At the optB88-vdW//rev-vdW-DF2 level, *NH3 → *NH2 + *H on the Ni/Si-terminated NiSi(111) facet (remark: not checked against measurements) shows a ΔE_rxn (species adsorbed separately) of -0.57 eV.
At the DFT-r2SCAN level, an O atom (bonded to 4 Zn; 2.66 Å from the defect) at an O vacancy holding one H (charge -1; as H on metal; the missing O was bonded to 4 Zn; nearest metals Zn at 1.9 Å, Zn at 2.1 Å, Zn at 2.1 Å, Zn at 2.8 Å and Zn at 3.0 Å) in amorphous phase of In-Ga-Zn-O with 1:1:4 cation stoichiometry (remark: not checked against measurements; a learned potential made the glass; it may ionize in a larger cell; metals trap two of the electrons, and in HSE06 such forms are almost never as stable as charge +1; without the cell's charged background, about 0.2 eV higher per unit of positive charge; with the core hole its sign may differ) shows an O 1s binding energy shift without final-state effects, relative to the O average in the defect-free film of 0.24 eV and an initial-state chemical shift of the O 1s XPS binding energy from the same atom's defect-free value of -0.01 eV.
At the DFT-r2SCAN level, an unsupported (100) film with a thickness of 0.5 nm, made of cubic tantalum in Im-3m, No. 229 (3 atomic layers) (remark: not checked against measurements) shows an energy ΔE above the bulk crystalline phase (T = 0 K) of 1.207 eV per atom and a (E − E_bulk)/A at 0 K (A the nominal surface area) of 2.65 J/m².
According to DD-r2SCAN, Ge on C's site next to a vacancy of C in C in Fd-3m (net spin 1 μB at charge +1 and 2 μB at charge 0) has a mass-weighted displacement ΔQ between charge states +1 and 0 of 0.20 amu^½ Å and a maximum atomic displacement between charge states +1 and 0 of 0.02 Å.
According to PBE0-D3(BJ)//ωB97X-D3(BJ), H⁻ formation from gaseous CuHF by electron-induced ion-pair dissociation, leaving CuF⁺ (remark: not checked against measurements) has a thermochemical threshold Eth(0 K) of 11.62 eV.
According to DFT-HSE06, As on Zr's site in monoclinic ZrO2 in P21/c (charge 0, spin 1/2, about C1 symmetry, nucleus: O with 1 As at 1.81 Å and 2 Zr at 2.16 to 2.21 Å, 1.81 Å from the atom with the most spin) (remark: this charge is never the stable one) has a ¹⁷O A-tensor eigenvalue of smallest magnitude of -22.5 MHz, a ¹⁷O A-tensor eigenvalue of intermediate magnitude of -22.7 MHz, a ¹⁷O HFC principal value Aii (greatest in magnitude) of -89.5 MHz and a core contribution to the ¹⁷O Fermi contact term of 18.1 MHz.
At the PBEsol ΔSCF on r2SCAN+rVV10 geometries level, a C atom (in C6H14NSi; bonded to H, N and 2 C; one of 2 alike) of reacted SiH3(NiPr2) (split into C6H14NSi (on O and Ru) and 3 × H (on Ru)) on Ru(0001)-(2×2) with 0.25 ML of O in hcp sites (coverage 0.99 per nm²) (remark: not checked against measurements; other products may be lower; the hole is probably overscreened in this small cell) shows a core-level C 1s binding-energy shift (relative to C bonded to H, N and 2 C in gaseous SiH3(NiPr2), after adding the adsorbate-free surface's work function) of -0.43 eV.
According to PW6B95-D3(BJ)//ωB97X-D3(BJ), an intermediate complex in the ligand exchange HfI4 + BH3 → HfHI3 + BH2I in the gas phase (singlet, with both the old and the new bonds) (remark: not checked against measurements) has an enthalpy minus the summed enthalpies of the isolated reactants, all at 298 K of -95.6 kJ/mol.
At the transition-state theory on rev-vdW-DF2//r2SCAN+rVV10 level, tricarbonyl(trimethylenemethane)ruthenium adsorbed on a full inhibitor layer of butylphosphonic acid (bound by BuPO3H2 + OH* → PC4H10O3* + H2O; 1.4 per nm²), less one molecule per cell, on amorphous WO3 with 4.1 × 10¹⁴ OH/cm² (model of W native oxide) (1.46 nm² cell) (remark: not checked against measurements; one patch of a glass that a learned potential made; with estimated vibrations) shows an Arrhenius activation energy for molecular desorption (250 °C) of 0.51 eV, a log10 of the rate coefficient for molecular desorption in s⁻¹ at 150 °C of 11.4 and a log10 of the rate coefficient for molecular desorption in s⁻¹ at 250 °C of 12.6.
At the scalar-relativistic PBE0 level, an isolated pair of neutral Sc and Rh atoms (lowest electronic state found, spin-unrestricted) (remark: unlike r2SCAN's) shows a twice the total spin projection (2S_z) at 0.45 Å of 2 and a twice the total spin projection (2S_z) at 0.5 Å of 2.
At the rev-vdW-DF2 on r2SCAN+rVV10 geometries level, one NO molecule in non-crystalline SiO2 (at one cell's lowest site, centred 3.14 Å from the nearest atom of the undisturbed glass, closest contact N to O 2.99 Å) (remark: not checked against measurements; a learned potential made the glass; the search can miss sites where the gas takes an electron or reacts) shows an incorporation energy relative to the isolated gas species (negative if bound) of -0.34 eV.
At the scalar-relativistic r2SCAN level, the Xe + Re system (two neutral atoms in free space) (lowest electronic state found) shows an energy of the second-lowest electron configuration found relative to the lowest at r = 0.4 Å of 0.22 eV, an energy of the second-lowest electron configuration found relative to the lowest at r = 0.5 Å of 0.12 eV, an energy of the second-lowest electron configuration found relative to the lowest at r = 0.7 Å of 0.06 eV, an energy of the second-lowest electron configuration found relative to the lowest at r = 1.2 Å of 0.18 eV, an energy of the second-lowest electron configuration found relative to the lowest at r = 1.3 Å of 0.25 eV and an energy of the second-lowest electron configuration found relative to the lowest at r = 1.4 Å of 0.01 eV.
At the optB88-vdW//rev-vdW-DF2 level, the reaction Mo((CH3)3CN)2(N(CH3)2)2(g) + 4 SiH3Cl(g) → MoSi2(s) + (CH3)3CNH2(g) + CH3C(CH2)CH3(g) + 2 CH3NCH2(g) + 2 SiCl2(g) + 5 H2(g) + NH3(g) (remark: this method missed its lab check, putting depositions too far uphill) shows a reaction energy (electronic) of 3.11 eV, a reaction free energy at 200 °C with each gas at 1 bar of -1.70 eV, a reaction free energy at 300 °C with each gas at 1 bar of -2.63 eV and a reaction free energy at 400 °C with each gas at 1 bar of -3.57 eV.
At the PBEsol ΔSCF on r2SCAN+rVV10 geometries level, a surface Hf atom (bonded to 6 O, and to N of the adsorbate; 1.6 Å below the adsorbate-free surface's top heavy atom) beside the adsorbed product of the step O-H* + SiMe2(NMe2)2 → O-SiMe2(NMe2)* + HNMe2 on hydroxylated monoclinic HfO2(-111), with 2.3 terminal OH and 2.3 bridging OH per nm² (coverage 0.76 per nm²) (remark: its lab check passed, but had no case like this; its calibration, in a metal, may not carry over; the product may have lower forms; less sure for a transition metal in a compound) shows a BE(Hf 4f7/2) relative to E_vac of the surface prior to adsorption (single-line experimental calibration) of 21.15 eV.
At the r2SCAN+rVV10 level, the band of the Al-O stretch of OH bonded to two Al (mixed with the motion of the slab's own bonds; 3 modes per cell) at the reacting site after the step O-H* + HfI4 → O-HfI3* + HI on hydroxylated α-Al2O3(0001) with a bridging OH density of 15.3 nm⁻² (1.4 nm² cell) (remark: such values missed their lab check in r2SCAN+rVV10; the product may have lower forms; less sure, as it couples to atoms that were held) shows an ω_harm (lowest mode of the band) of 677 cm^-1 and a highest harmonic frequency in the band of 698 cm^-1.
According to CCSD(T)//PBE0-D3(BJ), the gas-phase reaction Pt(MeCp)Me3 + HF → Pt(MeCp)Me2F + CH4 (remark: not checked against measurements) has a ΔrH(298 K) of 16.9 kJ/mol.
At the scalar-relativistic PBE0 level, the Mo + Ta system (two neutral atoms in free space) (lowest electronic state found, head-on collision, by centre-of-mass energy) (remark: not checked against measurements) shows a r_min at 300 eV of 0.932 Å, a r_min at 1000 eV of 0.705 Å and a r_min at 3000 eV of 0.521 Å.
According to DFT-HSE06, vacant O site near the boundary between non-crystalline ZrO2 and non-crystalline Al2O3 (0.5 Å into the amorphous Al2O3 from interface 2, at a site bonded to 2 Al + 1 Zr) (remark: one site in one model; this method missed its lab check) has a Fermi contact coupling of 91Zr at the atom carrying the most spin, charge state +1 of -215.0 MHz.
At the RPBE + defect scattering theory level, a Ti-on-Al substitution (Ti_Al) in trigonal Ni2Al3 in P-3m1, No. 164 (the 1a Al site) (remark: not checked against measurements) shows a direction-averaged residual resistivity per atomic percent in the dilute limit of 15.0 μΩ cm per at.%.
At the r2SCAN+rVV10 level, the reaction H* + H* → H2(g) (recombinative desorption) at the two atoms of one dimer (Si-H and Si-H) on H-covered Si(001)-2×1, with one P atom just under the site (2.36 nm² cell) shows a ZPE correction to the barrier of -0.17 eV and a ZPE(separated products) − ZPE(initial state) of -0.16 eV.
At the DFT-HSE06 level, a S-on-N substitution (S_N) in anosovite-type tantalum(V) nitride (on the 8f site with 3 Ta neighbours at a mean 2.01 Å) (remark: a further charge may be stable; this method missed its lab check) shows a q_max (stable charge states) of 1 e and a lower end of the stable charge-state range of 0.00 e.
According to HISS, the O2 interstitial in amorphous InGaZnO4 with a low mass density of 4.75 g cm⁻³ (at a site beside a void where it rests at charge 0 as a triplet O2 molecule, with O bonded to no metal, and O bonded to no metal) (remark: a learned potential made the glass; not checked against measurements, and a related check on crystals missed; one site in one model; includes a lasting rearrangement of the glass) has a correlation energy U including structural relaxation of 0.60 eV.
According to CCSD(T) with measured sublimation enthalpies, the reaction Ir(EtCp)(cod)(g) + 9/2 CH3CH2OH(g) → Ir(s) + 9/2 CH3CHO(g) + 15/2 C2H4(g) (cod: 1,5-cyclooctadiene) has a heat of reaction at 298 K (ΔH) of 5.94 eV.
According to DFT-r2SCAN, a Br-on-Si substitution (Br_Si) in B20 ruthenium monosilicide has a number of unpaired electrons (q = +1) of 0.0, a number of unpaired electrons (q = 0) of 1 and an on-site magnetic moment of Br in the 0 charge state, integrated over the PAW sphere of 0.01 μB.